crystal; symmetry; functional; result
La6RuIr2Cl3; C2/m; r2SCAN+rVV10; "nearest neighbours (La–Ru) 2.80 Å; nearest neighbours (La–Ir) 2.84 Å; nearest neighbours (La–Cl) 3.20 Å"
PtCu2Al6; Immm, No. 71; r2SCAN; "nearest neighbours (Cu–Al) 2.49 Å; nearest neighbours (Pt–Al) 2.53 Å"
Ti2Fe3; I4/mmm, No. 139; r2SCAN; "nearest neighbours (Fe–Fe) 2.48 Å; nearest neighbours (Ti–Fe) 2.57 Å"
Sr14Al8Bi3; R-3, No. 148; r2SCAN; "nearest neighbours (Al–Al) 2.66 Å; nearest neighbours (Sr–Al) 3.28 Å; nearest neighbours (Sr–Bi) 3.42 Å"
Mg4PdIn; I4/mcm, No. 140; r2SCAN; "nearest neighbours (Mg–Pd) 2.79 Å; nearest neighbours (Pd–In) 2.84 Å"
K4CrS4; P42/nmc, No. 137; r2SCAN+rVV10; "nearest neighbours (Cr–S) 2.19 Å; nearest neighbours (K–S) 3.20 Å"
Rb2UBr6; P21/c, No. 14; r2SCAN+U; "nearest neighbours (U–Br) 2.78 Å; nearest neighbours (Rb–Br) 3.48 Å"
Na3Ca2EuBiSb2; Amm2, No. 38; r2SCAN+rVV10; "nearest neighbours (Na–Bi) 3.06 Å; nearest neighbours (Na–Sb) 3.07 Å; nearest neighbours (Ca–Sb) 3.36 Å; nearest neighbours (Eu–Sb) 3.41 Å"
BaZnGaGe2; I-4m2, No. 119; r2SCAN; "nearest neighbours (Ge–Ge) 2.58 Å; nearest neighbours (Ga–Ge) 2.66 Å; nearest neighbours (Zn–Ge) 2.66 Å; nearest neighbours (Ba–Zn) 3.45 Å"
CsCd(CO3)2; C2/c; r2SCAN; "nearest neighbours (C–O) 1.27 Å; nearest neighbours (Cd–O) 2.25 Å; nearest neighbours (Cs–O) 3.02 Å"
Na3Cr4F12; R-3, No. 148; r2SCAN+U; "nearest neighbours (Cr–F) 1.93 Å; nearest neighbours (Na–F) 2.23 Å"
Sr2Pb2Cu3CmO8; P2/m, No. 10; r2SCAN; "nearest neighbours (Cu–O) 1.85 Å; nearest neighbours (Pb–O) 2.16 Å; nearest neighbours (Cm–O) 2.46 Å; nearest neighbours (Sr–O) 2.59 Å"
La7GeP5; Cmcm; r2SCAN+rVV10; "nearest neighbours (La–P) 2.88 Å; nearest neighbours (La–Ge) 3.07 Å"
ThMoB4; Cmmm; r2SCAN; "nearest neighbours (B–B) 1.73 Å; nearest neighbours (Mo–B) 2.41 Å; nearest neighbours (Th–B) 2.79 Å"
BaYb2CuO5; Pnma, No. 62; r2SCAN; "nearest neighbours (Cu–O) 1.96 Å; nearest neighbours (Yb–O) 2.24 Å; nearest neighbours (Ba–O) 2.60 Å"
Ag7Au3Zn; P3m1, No. 156; r2SCAN; "nearest neighbours (Au–Zn) 2.74 Å; nearest neighbours (Ag–Ag) 2.83 Å; nearest neighbours (Ag–Au) 2.83 Å"
RuSeS; P213; r2SCAN; "nearest neighbours (Se–S) 2.34 Å; nearest neighbours (Ru–S) 2.38 Å"
Dy6IrO12; R-3, No. 148; r2SCAN; "nearest neighbours (Ir–O) 1.95 Å; nearest neighbours (Dy–O) 2.19 Å"
Y2Cu3; Cmcm, No. 63; r2SCAN; "nearest neighbours (Cu–Cu) 2.39 Å; nearest neighbours (Y–Cu) 2.85 Å"
Mg2CuAl; P4mm, No. 99; r2SCAN; "nearest neighbours (Cu–Al) 2.53 Å; nearest neighbours (Mg–Cu) 2.75 Å; nearest neighbours (Mg–Al) 2.99 Å"
Ag2ZnSn; P4/mmm; r2SCAN; "nearest neighbours (Ag–Zn) 2.75 Å; nearest neighbours (Sn–Sn) 2.98 Å"
Ni2Rh; P21/m; r2SCAN; "nearest neighbours (Ni–Ni) 2.49 Å; nearest neighbours (Ni–Rh) 2.52 Å"
Ho2Cr2C3; C2/m, No. 12; r2SCAN; "nearest neighbours (Cr–C) 1.88 Å; nearest neighbours (Ho–C) 2.44 Å"
YPuO4; P4/mmm, No. 123; r2SCAN; "nearest neighbours (Pu–O) 2.26 Å; nearest neighbours (Y–O) 2.34 Å"